Computed values

Formula  Symmetry  Theory  Remark  Result
P42/mnm SnO2 (100)/P-4m2 AlGaAs2 (100) [zincblende (110)]  -  r2SCAN+rVV10 with HSE06 band edges  -  valence band offset ΔE_v (positive if lower in AlGaAs2) -3.24 eV; conduction band offset ΔE_c (positive if lower in AlGaAs2) -2.14 eV
P63/mcm Ta5N6 (0001) on top of R-3 Te4O9 (0001)  -  r2SCAN+rVV10  -  shortest interatomic distance across the interface 2.08 angstrom; interface dipole (ID) -0.308 eV
Pd (001)–fluorite-type CaF2 (111) interface  -  r2SCAN+rVV10  -  equilibrium interfacial distance d_0 2.39 angstrom
ZrO2/Nb3Ti interface  -  r²SCAN  a learned potential made the glass; this method failed a lab check: effective work function on HfO₂  effective workfunction Φ_eff 3.73 eV
Ni(111) on ZrO2(101) (tetragonal zirconia structure)  -  r2SCAN+rVV10  -  equilibrium interfacial distance d_0 1.63 angstrom
P-3m1 HfSe2(0001) on Pmc21 ScAlN2(110) [wurtzite (10-10)]  -  r2SCAN+rVV10 with HSE06 band edges  -  valence band offset ΔE_v (positive if lower in ScAlN2) -0.173 eV; conduction band offset ΔE_c (positive if lower in ScAlN2) -3.38 eV
Rh(111) on Al2SiO5(101) (andalusite structure)  -  r2SCAN+rVV10  -  equilibrium interfacial distance d_0 1.90 angstrom
β-Sr2SiO4  P21/c  HSE06 with spin-orbit coupling where it matters, over all directions  -  m_e* 0.43 m0
Pmc21 AlGaN2 (100) [wurtzite (11-20)] on top of Pnma K2SO4 (100)  -  r2SCAN+rVV10  -  work of separation per unit area 0.683 J/m^2; shortest interatomic distance across the interface 1.92 angstrom; interface dipole (ID) 2.90 eV
Pm-3m TiRu (111) on top of P63/mmc Ti (0001)  -  r2SCAN+rVV10  -  work of separation per unit area 5.25 J/m^2; shortest interatomic distance across the interface 2.30 angstrom; contact potential -0.416 eV
GaAs/In0.25Al0.3125Ga0.4375As0.75P0.25 on GaAs(001)  -  HSE06 + spin-orbit coupling  -  conduction band offset ΔE_c (positive if lower in GaAs) 0.189 eV; valence band offset ΔE_v (positive if lower in In0.25Al0.3125Ga0.4375As0.75P0.25) 0.202 eV; calculated band gap of GaAs 1.30 eV; calculated band gap of In0.25Al0.3125Ga0.4375As0.75P0.25 1.70 eV
I-42d ZnSiAs2 (100) on top of P63mc ZnO (11-20)  -  r2SCAN+rVV10  -  work of separation per unit area 0.803 J/m^2; shortest interatomic distance across the interface 1.90 angstrom; interface dipole (ID) 0.311 eV
La2Ir2Si  C2/c, monoclinic  r²SCAN  -  bulk modulus K 110 GPa
Aea2 Si2CN4 (100)/Fm-3m PbSe (110)  -  r2SCAN+rVV10 with HSE06 band edges  -  valence band offset ΔE_v (positive if lower in PbSe) -2.02 eV; conduction band offset ΔE_c (positive if lower in PbSe) 3.44 eV
Pnma Ca2SiO4(100) on Fm-3m PbS(110)  -  r2SCAN+rVV10 with HSE06 band edges  -  valence band offset ΔE_v (positive if lower in PbS) -3.17 eV; conduction band offset ΔE_c (positive if lower in PbS) 2.31 eV
YSi on BP(110)  -  r²SCAN  -  interfacial energy σ 0.535 J/m^2
Fm-3m Al (100) on top of Fm-3m TbAs (100)  -  r2SCAN+rVV10  -  work of separation per unit area 1.11 J/m^2; shortest interatomic distance across the interface 2.53 angstrom; contact potential 0.324 eV
P63/mmc C (0001) on top of P3121 BiPO4 (10-10)  -  r2SCAN+rVV10  -  shortest interatomic distance across the interface 2.75 angstrom
Al2O3/Al3Nb interface  -  r²SCAN  a learned potential made the glass; this method failed a lab check: effective work function on HfO₂  effective workfunction Φ_eff 3.81 eV
R-3c AlF3 (10-11) on top of P63/mmc BN (0001)  -  r2SCAN+rVV10  -  work of separation per unit area 0.159 J/m^2; shortest interatomic distance across the interface 2.75 angstrom; interface dipole (ID) 0.152 eV
I4/mcm W2B(101) on R-3m BaSiF6(11-20)  -  r2SCAN+rVV10 with HSE06 band edges  this method failed a lab check: a barrier's change between two metals on one substrate  Schottky barrier Φ_n 3.43 eV; Schottky barrier Φ_p 6.88 eV
RuO2 (110) contact to 1L-ZrS2  -  r2SCAN+rVV10 with HSE06 band edges  this method failed a lab check: a barrier's change between two contacts, against spectra  Schottky barrier Φ_n 0.541 eV; Schottky barrier Φ_p 1.44 eV
LaScO3/K0.5Na0.5TaO3 heterojunction grown on K0.5Na0.5TaO3(001)  -  a dielectric-dependent hybrid + spin-orbit coupling  this method failed a lab check: barrier for electrons  conduction band offset ΔE_c (positive if lower in LaScO3) -2.48 eV
R-3m CuFeO2 (01-12)/I-4 ZnIn2Se4 (100)  -  r2SCAN+rVV10 with HSE06 band edges  -  valence band offset ΔE_v (positive if lower in ZnIn2Se4) 0.616 eV; conduction band offset ΔE_c (positive if lower in ZnIn2Se4) 0.515 eV